Q: What does r²SCAN-L give for rhombohedral hafnium zirconium nitride Hf2ZrN2 (space group R3m, No. 160)?
A: The optical reflectivity at a wavelength of 589 nm is 50.25 %, the index of refraction at 589 nm is 2.746, the extinction coefficient at 589 nm is 2.836, the index of refraction at 193 nm is 2.236 and the extinction coefficient at 193 nm is 2.009.